Task: estimate the BEEF-vdW on rev-vdW-DF2 geometries result for an ordered monolayer of the thiol C8H18S (R-SH → RS* + H*, R = octyl, H* on a surface anion) on bare α-Al2O3(0001) (3.41 molecules per nm², 2 per cell) (remark: this kind of calculation missed its lab check; such changes were mostly too negative).
Answer: change in work function after coating, taken as the vacuum-level step with band bending neglected 1.08 eV

Q: What does TASK on r²SCAN+rVV10 geometries give for a tetragonal PbTiO₃(001) film (space group P4mm) between two short-circuited SrO-terminated SrRuO₃(001) electrodes (17 cation planes thick, ending in TiO2, cubic perovskite SrRuO3 strained to fit the film, abrupt single-domain model, with Al in place of all the outermost cations at its top interface, polarized toward the top interface, reached by spontaneous reversal from the opposite polarity) (remark: the same calculation in HSE06 missed its lab check; sensitive to spin; carriers spilled into the film in r2SCAN+rVV10, so barriers and fields reflect a pinned band edge, not the interface)?
A: The Φ_n (P pointing away from the interface) is 2.41 eV, the electron barrier Φ_e at the interface with positive bound polarization charge is 1.31 eV, the φ_Bp at the interface where P points from the electrode into the film is 0.11 eV and the Φ_p (P pointing toward the interface) is 1.20 eV.

Q: What does PBEsol + dilute-defect thermodynamics give for orthorhombic TiSi (titanium monosilicide) [Pnma, #62] (0.2 at.% excess Ti) (remark: the same calculation in r2SCAN missed its lab check on diffusion in compounds; a lower path may exist)?
A: The E_a = E_f + E_m for diffusion along [001] mediated by Si antisite-vacancy pairs at 300 °C, effective value is 13.35 eV and the E_a = E_f + E_m for diffusion along [001] mediated by Ti antisite-vacancy pairs at 300 °C, effective value is 2.93 eV.

Task: estimate the r²SCAN ΔSCF on HSE06 geometries result for an O atom (bonded to 3 Al at 1.80 to 1.89 Å; 2.6 Å from the defect's centre; 1.2 Å into the amorphous Al2O3 from the interface at the N face (000-1) of Al0.25Ga0.75N) at an O vacancy (charge +2; 2.9 Å into the amorphous Al2O3 from the interface at the N face (000-1) of Al0.25Ga0.75N) in a stack of Al₂O₃ on (0001)-oriented Al₀.₂₅Ga₀.₇₅N (remark: atoms' shifts narrowly missed their lab check; one small model of the interface; the glass has partly ordered; includes a wider rearrangement of the stack; atoms move off their sites).
Answer: O 1s CLS vs. mean BE inside defect-free a-Al₂O₃ 1.60 eV

Q: What does HSE06 ΔSCF on r²SCAN+rVV10 geometries give for a C atom (bonded to 3 H and N; one of 2 alike) of intact adsorbed SiMe3(NMe2) on clean Ge(100)-p(2×2) surface with asymmetric dimers (coverage 0.78 per nm²) (remark: not checked against measurements)?
A: The binding-energy offset of the C 1s XPS peak from that of C bonded to 3 H and one N in gas-phase N-(trimethylsilyl)dimethylamine is -0.50 eV.

Task: estimate the r²SCAN result for polar orthorhombic (Pca21) Hf₀.₅Zr₀.₅O₂ with Gd on 12.5% of the cation sites and compensating vacancies on 3.12% of the O sites ((001) film at -2% biaxial strain, one quasi-random Hf14Zr14Gd4O62 cell, single domain, axis 1 the long one and 3 along the polarization as counted from fluorite) (remark: not checked against measurements).
Answer: stiffness coefficient C44 76 GPa, stiffness coefficient C55 71 GPa and stiffness coefficient C66 108 GPa

Q: What does r²SCAN give for O diffusion along the Σ3 (110) twist grain boundary in bcc Mo (remark: this method missed its lab check)?
A: The activation energy for diffusion along [11̄2] (including any defect formation energy) is 0.97 eV and the activation energy for diffusion along [11̄1̄] (including any defect formation energy) is 1.05 eV.

Q: What does harmonic transition-state theory on optB88-vdW//rev-vdW-DF2 give for H atom transfer from adsorbed CHOH to the Si-terminated (112) surface of tetragonal MoSi₂, leaving HCO* (remark: the same calculation in rev-vdW-DF2 missed its lab check on barriers)?
A: The log10 k_b (s⁻¹ per site, unit coverages) at 300 °C is 1.2.

Task: estimate the RPBE on r²SCAN geometries result for Cu migration by the interstitial mechanism in ZrB2 [P6/mmm] (remark: not checked against measurements).
Answer: migration barrier within the (001) plane 2.54 eV, barrier to long-range 3D migration 2.62 eV, energy of the true interstitial relative to the lowest-energy configuration, in which it occupies a host site 2.27 eV and interstitial migration energy E_m along a path that never takes a substitutional site 0.27 eV

Q: What does r²SCAN+rVV10//rev-vdW-DF2 give for adsorbed SiClF₃ on the Si-terminated (011) facet of PtSi (axes chosen so that b < a < c) (remark: the same calculation in rev-vdW-DF2 missed its lab check)?
A: The surface binding energy of the adsorbate, E_b (negative if bound) is -0.32 eV and the formation energy (gas-phase reference states: HF, SiH₄, HCl, H₂) is -5.30 eV.

Task: estimate the r²SCAN+rVV10 result for C_i (intralayer) in free-standing monolayer 1T-PtSe₂ (remark: the same atoms are lower as another defect; not checked against measurements).
Answer: binding energy of the free neutral atom to the sheet (positive if bound) 3.80 eV

Q: What does ωB97M-V/SMD//B3LYP-D4 give for the third intermediate in the aqueous cleavage of the Si-O bond of Si(OH)3-OTi(OH)3 (a cluster model of a silicate of Ti) by HF with H3O⁺ (3 further explicit waters, etchant at 1 mol/L, its parts already together, associative path; at this point: adduct)?
A: The WBI(Si–O_leaving) is 0.62, the IAO atomic charge at the Si centre is 1.93 e, the charge of the departing O atom in the intrinsic atomic orbital basis is -0.86 e and the WBI of the newly formed Si–F bond is 0.50.

Q: What does rev-vdW-DF2//r²SCAN+rVV10 give for the reaction Ge2H6(g) → Ge2H5* + H* (dissociative adsorption) at neighbouring atoms of two dimers in one row (bare Ge and bare Ge) on clean Si(001)-2×1 (2.36 nm² cell) (remark: not checked against measurements)?
A: The binding energy before reaction (negative if bound) is -0.59 eV, the E(product) − E(separated reactants) is -1.57 eV and the energy of reaction from isolated reactants to product, at the best site identified is -1.54 eV.

Q: What does HSE06 (relaxed in HSE06) + transition-state theory with r²SCAN prefactors give for hydrogen interstitial (H_i) in amorphous Ga-Zn oxide with Ga:Zn = 1:5 (150-atom sample no. 5) (remark: a learned potential made the glass; the activation energy is too high, to judge by measurements)?
A: The activation energy for defect diffusion (charge +1, 100–400 °C) is 1.34 eV and the log10 of the Arrhenius prefactor of the diffusivity in cm²/s for charge +1 between 100 and 400 °C is 0.0.

Q: What does r²SCAN+rVV10 give for wurtzite AlN doped with 4.17% B on the cation sites ((0001) film at -3% biaxial strain, one quasi-random Al46B2N48 cell, single domain)?
A: The clamped-ion piezoelectric stress constant e33 is -0.58 C/m2, the internal-strain contribution to the piezoelectric constant e33 is 1.51 C/m2 and the clamped-ion elastic stiffness C33 is 552 GPa.

Q: What does HSE06 ΔSCF give for a Si atom (bonded to 2 O at 1.63 to 1.64 Å and 2 Si at 2.28 to 2.33 Å; 1.8 Å from the defect's centre; 0.8 Å into the Si from the interface) at a regular Si-Si bond with added H (charge +1; 1.1 Å into the Si from the interface) in a stack of atomistic model 3 of SiO₂ on the (001) surface of silicon (remark: atoms' shifts narrowly missed their lab check; one small model of the interface; the named bond stays whole, and another breaks; the frozen core made Si's shifts 12% too large in test molecules)?
A: The Si 2p core-level binding-energy shift ΔE_B from the average peak position inside the pristine silicon is 2.16 eV.